Task: estimate the r2SCAN with HSE06 band edges result for a Sc antisite on the Sb site (ScSb) in double perovskite Ca2ScSbO6 (remark: further charges may be stable).
Answer: zero phonon line (electron capture at charge -1) 4.28 eV, relaxation energy (electron capture at charge -1) 1.08 eV, mean phonon energy (electron capture at charge -1) 59 meV, lower bound on the Huang Rhys factor (electron capture at charge -1) 18.5, classical barrier to nonradiative capture (electron capture at charge -1) 2.35 eV and emission peak if radiative (electron capture at charge -1) 3.20 eV